Computed values

Q: What does DFT (r2SCAN) give for Au$_{3}$CuCa$_{6}$ (No. 11)?
A: The resistivity times mean free path along worst axis is 31.7 ×10⁻¹⁶ Ω m².

Q: What does DFT (r2SCAN) give for SnFe$_{8}$Hf$_{3}$ (No. 160)?
A: The resistivity times mean free path along worst axis is 30.2 ×10⁻¹⁶ Ω m² and the spin polarisation of current is 28 %.

Task: estimate the DFT (r2SCAN) result for SnGaIrCa (No. 12).
Answer: resistivity times mean free path along worst axis 26.9 ×10⁻¹⁶ Ω m²

Task: estimate the DFT (r2SCAN) result for GaY$_{4}$C$_{2}$S (No. 187).
Answer: resistivity times mean free path along worst axis 239 ×10⁻¹⁶ Ω m² and spin polarisation of current 0.0 %